DFT results

When Nb₂SC MAX phase (112̄0) (6.5 Å film) is calculated with AM05, the theoretical band gap is 0.00 eV. In the lab, bulk Nb2SC (P63/mmc) shows a band gap of 0 eV (a metal, no gap).
We ran PBEsol on the (001) surface of La2Rh2Zn (space group C2/c) (11.5 Å film) and found that its theoretical band gap is 0.00 eV.
When LaU₃As₄ (space group Pm3̄m) is calculated with PBEsol, the theoretical band gap is 0.00 eV.
When Ag₃Al₇ (110) (space group C2/m) (11.5 Å film) is calculated with HSEsol, the theoretical band gap is 0.00 eV.
When a film, in (110) orientation, of MgScZr₂ (about 9 Å thick, with Zn for the outermost Mg) is calculated with HSE06, the theoretical band gap is 0.00 eV.
We ran r2SCAN on CsKNaI₃ (space group C2/m) and found that its theoretical band gap is 4.21 eV.
When In₃AsS₃ (010) (space group Cm) (8.1 Å film) is calculated with PBEsol, the theoretical band gap is 1.46 eV.
When the (100) surface of TlIO₄ (thallium periodate) (space group I4₁/a) (8.8 Å film) is calculated with r²SCAN+SOC, the theoretical band gap is 2.25 eV.
We ran HSE06 on NaIrS₂ (space group P3̄m1) and found that its theoretical band gap is 2.22 eV.
When a film, in (101) orientation, of Ta₃B₂ (about 9 Å thick) is calculated with HSE06, the theoretical band gap is 0.00 eV.
When the (100) surface of KTlCu2Cl4 (space group I222) (11.0 Å film) is calculated with r2SCAN, the theoretical band gap is 2.69 eV.
We ran SCAN0 on Te₂O₂SeS (space group Pm) and found that its theoretical band gap is 3.11 eV.